Calculated properties

With GLLB-SC, we obtain for BaPbO3 (Imma) (remark: doubtful: the differences between the cells may be largely numerical noise or rounding) a conduction-band effective mass of 0.41 m_e. Calculations on Li$_{2}$Sr$_{2}$CTe (Pmn2$_{1}$, orthorhombic) (ε_[100] = -0.8%, uniaxial) with PBEsol yield a conduction-band effective mass of 0.19 m_e. Calculations on wurtzite aluminum antimonide (P6$_{3}$mc, hexagonal) with r²SCAN (remark: doubtful) yield a conduction-band effective mass of 0.16 m_e. Experimentally, AlSb (F-43m) has an electron mass of 0.3 m_e (mean value). With WC, we obtain for a sheet of Sb2SeTe2 a conduction-band effective mass of 0.10 m_e. Calculations on Na5Cl3Br2 (Immm) with PBE yield a conduction-band effective mass of 0.36 m_e. Calculations on HfZrTi$_{2}$O$_{8}$ (Pmm2, orthorhombic) (strained +1.5% in shear between [001] and [010]) with PBEsol yield a conduction-band effective mass of 0.72 m_e. With revPBE, we obtain for GaAl6P7 (R3m) a conduction-band effective mass of 0.35 m_e. Calculations on ordered Ge$_{0.5}$Si$_{0.5}$O$_{2}$ (P-42$_{1}$m, tetragonal) with AM05 yield a conduction-band effective mass of 0.36 m_e.